ScNbO4 in C2/c, (010) surface, 10.5 Å film by MACE-MPA-0 (machine-learned potential) (remark: doubtful: the cells may differ in a second way, such as a distortion that only some of them made, so their differences needn't come from the stated change) -> surface energy γ 0.79 J/m²
Li2ZrO3(010) slab in Cmmm, film 9.5 angstroms in thickness by r2SCAN -> surface energy γ 0.67 J/m²
AlB5N6 in C2, (100) surface, 4.0 Å film by HISS (remark: doubtful: it includes the strain energy of another functional's geometry) -> surface energy γ 2.75 J/m²
LaGa3Al(100) slab in I4mm, film 6.7 angstroms in thickness by PBEsol -> surface energy γ 0.81 J/m²
cubic BAs(110) slab in F-43m, film 16.9 angstroms in thickness by PBEsol -> surface energy γ 1.70 J/m²
Hf3Mn2Ag in P4/mmm, (110) surface, 4.4 Å film by PBEsol+SOC -> surface energy γ 1.97 J/m²
AgGeSiP3(010) slab in Cm, film 7.5 angstroms in thickness by PBEsol+D3(BJ) (remark: doubtful: it includes the strain energy of another functional's geometry) -> surface energy γ 1.01 J/m²
PbCdSnS3(11-20) slab in P3m1, film 8.1 angstroms in thickness by HSE06 -> surface energy γ 0.11 J/m²
CaPtH4(100) slab in Immm, film 11.6 angstroms in thickness by HSE06 -> surface energy γ 0.53 J/m²
Ba2CuO3(100) slab in Immm, film 5.6 angstroms in thickness by r2SCAN -> surface energy γ 1.42 J/m²
HfZrBi(110) slab in I4mm, film 5.3 angstroms in thickness by HSE06 (remark: doubtful: it includes the strain energy of another functional's geometry) -> surface energy γ 1.07 J/m²
TiPdZn2(110) slab in F-43m, film 10.8 angstroms in thickness by r2SCAN -> surface energy γ 1.64 J/m²